Simulation summary

r2SCAN predicts that an unsupported nanowire of diameter 0.48 nm with its axis along [111], made of titanium mononitride (space group Fm-3m) (14 atoms/cell, cell formula Ti7N7) (remark: not checked against measurements; magnetic here, unlike the bulk, perhaps spuriously) has an energy per atom relative to the bulk crystal at 0 K of 1.493 eV per atom and an excess energy normalized by the nominal surface area at 0 K of 3.03 J/m².

RPBE on rescaled r2SCAN geometries predicts that an isolated 3.03 nm thick (111) slab of Ir-Al compound IrAl (space group Pm-3m) (35-atomic-layer slab with two Al-terminated surfaces) (remark: not checked against measurements) has an energy ΔE above the bulk crystal at T = 0 K with Al metal as the reservoir for atoms in excess of stoichiometry of 0.063 eV per atom and a surface energy per nominal area at 0 K (excess atoms referenced to Al metal) of 1.11 J/m².

RPBE on rescaled r2SCAN geometries predicts that an unsupported nanowire of diameter 1.7 nm with its axis along [100], made of tungsten (space group Im-3m) (45 atoms per unit cell) (remark: not checked against measurements) has an energy per atom relative to the bulk crystal at 0 K of 0.819 eV per atom and an excess energy normalized by the nominal surface area at 0 K of 3.43 J/m².

r2SCAN gives an unsupported nanowire of diameter 0.74 nm with its axis along [100], made of platinum silicide (space group Pnma) (16 atoms/cell, cell formula Pt8Si8) (remark: not checked against measurements; partly reconstructed from the ideal cut) an energy per atom relative to the bulk crystal at 0 K of 0.792 eV per atom and an excess energy normalized by the nominal surface area at 0 K of 1.55 J/m².

RPBE on rescaled r2SCAN geometries gives an unsupported nanowire of diameter 0.94 nm with its axis along [111], made of molybdenum (space group Im-3m) (12 atoms per unit cell) (remark: not checked against measurements) an energy per atom relative to the bulk crystal at 0 K of 1.203 eV per atom and an excess energy normalized by the nominal surface area at 0 K of 2.84 J/m².

PBEsol on rescaled r2SCAN geometries gives an isolated 0.59 nm thick (101) slab of molybdenum disilicide (space group I4/mmm) (6-atomic-layer slab, Si-terminated on both sides, unrelaxed spacing of 0.99 Å to the subsurface Mo layer) (remark: not checked against measurements) an energy per atom relative to the bulk crystal at 0 K of 0.714 eV per atom and an excess energy normalized by the nominal surface area at 0 K of 2.55 J/m².

RPBE on rescaled r2SCAN geometries gives an isolated 0.27 nm thick (110) slab of iridium (space group Fm-3m) (2-atomic-layer-thick film) (remark: not checked against measurements) an energy per atom relative to the bulk crystal at 0 K of 1.141 eV per atom and an excess energy normalized by the nominal surface area at 0 K of 1.71 J/m².

RPBE on rescaled r2SCAN geometries predicts that an unsupported nanowire of diameter 1.21 nm with its axis along [2-1-10], made of molybdenum phosphide (space group P-6m2) (26 atoms/cell, cell formula Mo13P13) (remark: not checked against measurements) has an energy per atom relative to the bulk crystal at 0 K of 0.624 eV per atom and an excess energy normalized by the nominal surface area at 0 K of 2.08 J/m².

PBEsol gives an unsupported nanowire of diameter 0.78 nm with its axis along [100], made of cobalt aluminide (space group Pm-3m) (12 atoms/cell, cell formula Al6Co6) (remark: not checked against measurements) an energy per atom relative to the bulk crystal at 0 K of 1.030 eV per atom and an excess energy normalized by the nominal surface area at 0 K of 2.86 J/m².

PBEsol on rescaled r2SCAN geometries predicts that a free-standing 1.97 nm diameter [111] nanowire of Nb (space group Im-3m) (48 atoms per repeat) (remark: not checked against measurements) has an energy per atom relative to the bulk crystal at 0 K of 0.548 eV per atom and an excess energy normalized by the nominal surface area at 0 K of 2.42 J/m².

PBEsol on rescaled r2SCAN geometries gives an unsupported nanowire of diameter 1.46 nm with its axis along [111], made of Pt-Al compound PtAl (space group P213) (98 atoms/cell, cell formula Al49Pt49) (remark: not checked against measurements) an energy per atom relative to the bulk crystal at 0 K of 0.537 eV per atom and an excess energy normalized by the nominal surface area at 0 K of 2.18 J/m².

RPBE on rescaled r2SCAN geometries gives an isolated 0.37 nm thick (101) slab of dimolybdenum nitride (space group I41/amd) (6-atomic-layer slab with two Mo-terminated surfaces, each cleaved 0.94 Å above the underlying mixed Mo–N layer) (remark: not checked against measurements) an energy per atom relative to the bulk crystal at 0 K of 1.016 eV per atom and an excess energy normalized by the nominal surface area at 0 K of 2.52 J/m².

r2SCAN on rescaled PBEsol geometries predicts that a free-standing 2.94 nm thick (100) film of Pt (space group Fm-3m) (15 atomic layers) (remark: not checked against measurements) has an energy per atom relative to the bulk crystal at 0 K of 0.133 eV per atom and an excess energy normalized by the nominal surface area at 0 K of 2.05 J/m².

PBEsol on rescaled r2SCAN geometries gives an unsupported nanowire of diameter 0.46 nm with its axis along [100], made of tantalum metal (space group Im-3m) (3 atoms per unit cell) (remark: not checked against measurements) an energy per atom relative to the bulk crystal at 0 K of 2.951 eV per atom and an excess energy normalized by the nominal surface area at 0 K of 3.03 J/m².

RPBE on rescaled r2SCAN geometries predicts that a free-standing 3.07 nm thick (111) film of CoSi2 (space group Fm-3m) (30 atomic layers, both faces Si-terminated and cut 0.77 Å above the next Co layer) (remark: not checked against measurements) has an energy per atom relative to the bulk crystal at 0 K of 0.069 eV per atom and an excess energy normalized by the nominal surface area at 0 K of 1.33 J/m².

PBEsol predicts that a free-standing 0.8 nm thick (111) film of Co (space group Fm-3m) (4 atomic layers) (remark: not checked against measurements) has an energy per atom relative to the bulk crystal at 0 K of 0.392 eV per atom and an excess energy normalized by the nominal surface area at 0 K of 2.42 J/m².